At the r²SCAN level, Hg2 S5 Zn3 (R3m) (+1% axial strain in the [11-20] direction) shows a frequency of the lowest Γ-point optical mode (negative values denote imaginary frequencies) of 21.76 1/cm.
According to MACE-MPA-0 (machine-learned potential), Cu1 Ir1 La1 (Imma) has a frequency of the lowest Γ-point optical mode (negative values denote imaginary frequencies) of 59.30 1/cm.
According to PET-OMat-S (machine-learned potential), Ni3 Si1 Zn3 (R-3m) has a frequency of the lowest Γ-point optical mode (negative values denote imaginary frequencies) of 63.51 1/cm.
At the PET-OMat-S (machine-learned potential) level, Al4 Ga2 N5 P1 (P3m1) (biaxially strained by +1.5% in the (11-20) plane) shows a frequency of the lowest Γ-point optical mode (negative values denote imaginary frequencies) of 72.63 1/cm.
According to SOGGA11, Bi2O2S (P-3m1) (+2% biaxial strain in the (0001) plane) has a frequency of the lowest Γ-point optical mode (negative values denote imaginary frequencies) of 64.79 1/cm.
At the Stillinger-Weber (force field) level, Cd3 Hg3 S4 Se2 (P3m1) shows a frequency of the lowest Γ-point optical mode (negative values denote imaginary frequencies) of 29.95 1/cm.
At the PBEsol level, Al5 Ir4 Mo1 (P4/mmm) shows a frequency of the lowest Γ-point optical mode (negative values denote imaginary frequencies) of 65.66 1/cm.
According to r²SCAN, MgLa2TiO6 (R-3) has a frequency of the lowest Γ-point optical mode (negative values denote imaginary frequencies) of -28.23 1/cm, an orientationally averaged electronic relative permittivity ε_r,∞ of 4.851, an orientationally averaged refractive index in the long-wavelength limit of 2.202 and a n_e − n_o of -0.063.
At the PBEsol level, Mg4InGaP2N8 (Pm) shows a frequency of the lowest Γ-point optical mode (negative values denote imaginary frequencies) of 120.5 1/cm, an orientationally averaged electronic relative permittivity ε_r,∞ of 4.918 and an orientationally averaged refractive index in the long-wavelength limit of 2.218.
According to r²SCAN, Ba2 Ge1 O4 (Ama2) has a frequency of the lowest Γ-point optical mode (negative values denote imaginary frequencies) of 54.19 1/cm, an orientationally averaged electronic relative permittivity ε_r,∞ of 3.344 and an orientationally averaged refractive index in the long-wavelength limit of 1.829. In experiments on Ba2 Ge1 O4 (orthorhombic, Pnma), the refractive index is 1.83 (at 589 nm, least principal value).
At the PBEsol level, BaAlIn3 (I4mm) shows a frequency of the lowest Γ-point optical mode (negative values denote imaginary frequencies) of 39.26 1/cm, a phonon contribution to the basal-plane electrical resistivity at room temperature of 17.07 μΩ·cm, a ρ_ph(300 K) along c of 45.32 μΩ·cm, a λ_e-ph of 0.248 and an electron mean free path (EMFP) at room temperature of 14.13 nm.
According to r²SCAN, Ba1 In3 Mg1 (I-4m2) (biaxially strained by +1% in the (001) plane) has a frequency of the lowest Γ-point optical mode (negative values denote imaginary frequencies) of 45.36 1/cm.
According to r²SCAN, In5PAs4 (I-4m2) (+1.2% biaxial strain in the (001) plane) has a frequency of the lowest Γ-point optical mode (negative values denote imaginary frequencies) of 45.90 1/cm.
According to PET-OMAD-S+D3(BJ) (machine-learned potential), K1 S2 Sb1 (P-3m1) has a frequency of the lowest Γ-point optical mode (negative values denote imaginary frequencies) of 60.87 1/cm.
At the r²SCAN level, Zr3TaC (Pm-3m) (on the lattice of Ti3TaC) shows a frequency of the lowest Γ-point optical mode (negative values denote imaginary frequencies) of 178.2 1/cm.
At the HSE06 level, Br6 Ge1 K2 Pb1 (R3) (pressure: 3 GPa) shows a frequency of the lowest Γ-point optical mode (negative values denote imaginary frequencies) of 27.81 1/cm.
At the SG4 level, RbCaSbI6 (P312) (+0.75% biaxial strain in the (0001) plane) shows a frequency of the lowest Γ-point optical mode (negative values denote imaginary frequencies) of 13.38 1/cm.
At the PET-OMAD-S (machine-learned potential) level, Pd3 W1 (I4/mmm) (+2% [110] uniaxial strain, lateral dimensions fixed) shows a frequency of the lowest Γ-point optical mode (negative values denote imaginary frequencies) of 108.8 1/cm.
At the r²SCAN level, SrPdTe (F-43m) (on the lattice of CaPdTe) shows a frequency of the lowest Γ-point optical mode (negative values denote imaginary frequencies) of 106.6 1/cm.
According to PET-OMAD-S (machine-learned potential), TiAu2Ga (Fm-3m) has a frequency of the lowest Γ-point optical mode (negative values denote imaginary frequencies) of 82.95 1/cm.
According to LDA, Rb4 Se1 Te1 (P4/mmm) has a frequency of the lowest Γ-point optical mode (negative values denote imaginary frequencies) of 52.89 1/cm, an orientationally averaged electronic relative permittivity ε_r,∞ of 3.590, an orientationally averaged refractive index in the long-wavelength limit of 1.895 and a n_e − n_o of 0.004.
At the PET-OMat-S+D3(BJ) (machine-learned potential) level, Ge1 Sb1 Te3 (R-3) shows a frequency of the lowest Γ-point optical mode (negative values denote imaginary frequencies) of 35.27 1/cm.
According to MACE-MPA-0 (machine-learned potential), NiAs-type CrS (keeping the NbS lattice) has a frequency of the lowest Γ-point optical mode (negative values denote imaginary frequencies) of -80.41 1/cm.
According to MACE-MPA-0+D3(BJ) (machine-learned potential), Cs1 I1 O6 Pd1 (P312) has a frequency of the lowest Γ-point optical mode (negative values denote imaginary frequencies) of 19.08 1/cm.
At the HSE06 level, CrB-type MoB (+3.6% (100) biaxial strain, out-of-plane dimension fixed) shows a frequency of the lowest Γ-point optical mode (negative values denote imaginary frequencies) of 173.3 1/cm.
According to PBEsol, NaRbAu2 (P4/mmm) has a frequency of the lowest Γ-point optical mode (negative values denote imaginary frequencies) of 49.87 1/cm.
At the PBEsol level, C1 N2 Ta6 (P312) shows a frequency of the lowest Γ-point optical mode (negative values denote imaginary frequencies) of 124.2 1/cm, a phonon contribution to the basal-plane electrical resistivity at room temperature of 26.22 μΩ·cm, a ρ_ph(300 K) along c of 15.84 μΩ·cm, a λ_e-ph of 0.300 and an electron mean free path (EMFP) at room temperature of 8.232 nm.
At the SevenNet-l3i5+D3(BJ) (machine-learned potential) level, As2 Ga4 Se1 Sn1 (I-42m) shows a frequency of the lowest Γ-point optical mode (negative values denote imaginary frequencies) of 61.18 1/cm.
According to PBEsol, In2 Sb1 (P63/mmc) has a frequency of the lowest Γ-point optical mode (negative values denote imaginary frequencies) of 21.63 1/cm.
At the optB88-vdW level, orthorhombic TiPd martensite (applied [001]–[100] shear of +3.38%) shows a frequency of the lowest Γ-point optical mode (negative values denote imaginary frequencies) of 73.10 1/cm.
At the r2SCAN+rVV10 level, Pt1 S5 Se5 Ti4 (P3m1) shows a frequency of the lowest Γ-point optical mode (negative values denote imaginary frequencies) of 15.85 1/cm.
At the PBEsol level, Ca4 Cl1 I1 N2 (P-6m2) (-2% axial strain in the [11-20] direction) shows a frequency of the lowest Γ-point optical mode (negative values denote imaginary frequencies) of 63.15 1/cm.